1. Ta substituting for Cu at the (101)[010] symmetric tilt grain boundary in θ-CuAl2, one solute atom per 0.92 nm²: DFT (PBEsol) (remark: not checked against measurements; a lower structure of the clean boundary exists; the solute relaxes over 1 Å off that site) segregation energy from a substitutional site in bulk CuAl2 (negative if bound) (most stable site) -0.28 eV